First-principles data

Task: estimate the HSE12s result for the SrPtAgGa2 (100) surface (#129) (6.6 Å thick film) (remark: doubtful).
Answer: density of states within about 0.2 eV of the Fermi energy 0.402 states/eV per atom

Q: What does r2SCAN+D3(BJ)-ATM give for a Br-for-S substitution (site 1 of 7) in Hf2Zr2S7Se (#156) (substituted fraction x = 1/28)?
A: The substitution energy E_sub is 0.21 eV.

Task: estimate the HSE06 result for the (10-11) surface of Li2TeF6 (P-31m) (9.6 Å film).
Answer: electron affinity 2.58 eV

Q: What does rVV10 give for LiCdPSe4 (#82)?
A: The calculated band gap is 1.82 eV.